DFT results

We ran r²SCAN+rVV10 on a single Au adatom on W(110) under 1.5% of biaxial tension and found that its minimum adatom–W distance in the ground-state adsorption geometry is 2.68 Å, its adatom z coordinate at its ground-state site, with the clean surface's topmost atom at z = 0 is 2.06 Å, its Bader charge at the lowest-energy site is -0.57 e and its abs(μ$_{spin}$) on the adatom (Hirshfeld, lowest site) is 0.00 μ_B.